When an ultrathin sheet of HfSnSe4 is calculated with PBE, the electron work function is 5.8 eV.
We ran PBEsol on a neutral Nb interstitial in Nb3S4 (P63/m) (28-atom cell) and found that its N(E) within ~0.4 eV of E_F is 0.437 states/eV per atom.
When neutral Vac_Zr in hexagonal ZrMoN2 (P-6m2) (relative to the pure elements, supercell of 36 atoms) is calculated with WC (remark: doubtful: it includes the strain energy of another functional's geometry), the defect formation enthalpy ΔH_f is 1.5 eV.
We ran PBE+U on orthorhombic titanium orthosilicate (Cmmm) and found that its electron band mass is 0.90 mₑ.
When a monoclinic PdAuSn6Bi2(001) slab (P2) (d_slab = 11.7 Å) is calculated with LDA, the electron work function is 4.1 eV.
We ran HSE06@PBE on the (110) surface of 3C-SiC (F-43m) (4.6 Å film, hydrogen-capped) and found that its ionization potential is 5.9 eV.
We ran PBEsol on P_Sn in trigonal ordered Ge0.875Sn0.125 (P3m1) (1/4 substitution) and found that its lattice parameter a is 4.078 Å, its c is 13.27 Å, its mean dopant–neighbour distance over the 4 closest atoms is 2.426 Å and its per-atom volume change ΔV/V_0 is -1.650 %.
When a tetragonal PtCuAl4(101) slab (P4/mmm) (d_slab = 13.4 Å) is calculated with PBEsol, the electron work function is 4.3 eV.
When monoclinic GeSn2N4 (P2_1/m) is calculated with PET-OMat-S (machine-learned potential), the volume is 16 A^3/atom.
We ran PBEsol on the (100) surface of SnGeO4 (P-421m) (9.2 Å film) and found that its surface energy σ is 1.1 J/m^2.
When the (010) surface of TiSi (Cmmm) (10.5 Å film) is calculated with PBEsol (remark: doubtful: it includes the strain energy of another functional's geometry), the surface energy σ is 1.4 J/m^2.
We ran MACE-MPA-0 (machine-learned potential) on trigonal Ba2SrSn3O9 (P-3m1) and found that its polycrystalline shear modulus in the Voigt-Reuss-Hill approximation is 83.12 GPa, its isotropic Young's modulus in the Voigt–Reuss–Hill (VRH) scheme is 206.8 GPa, its c11 is 245.9 GPa, its c12 is 78.57 GPa, its c13 is 80.32 GPa and its c33 is 241.0 GPa.
When an orthorhombic Al2GaAs3(010) slab (Imm2) (d_slab = 12.2 Å) is calculated with HSE06@PBE, the electron affinity (EA) is 3.9 eV.
When the (100) surface of PtPdGeSi (Pmn21) (7.2 Å film) is calculated with PBEsol, the electron work function is 4.7 eV.
We ran HSE06@PBE on a beta-ruthenium tetraphosphide(001) slab (P-1) (d_slab = 18.8 Å) and found that its calculated smallest direct gap is 1.198 eV. In the lab, bulk RuP4 (h, triclinic, P-1) shows a band gap of 0.64 eV (powder, 400 to 550 K, thermal gap, twice the resistivity activation energy, resistivity vs temperature).
When a tetragonal LaFe2Si2(100) slab (I4/mmm) (d_slab = 8.1 Å) is calculated with PET-OMat-S (machine-learned potential), the surface energy σ is 1.8 J/m^2.